According to RPBE//r²SCAN+rVV10, the reaction H2O(g) → O(surface) + H2(g) on O adsorbed at 1.6 per nm² on H-terminated Ge(111) (one H on each top Ge) (1.25 nm² supercell) (remark: r2SCAN+rVV10 missed its lab check on metals) has a mean energy change of the reaction on going from zero to this coverage of 0.07 eV.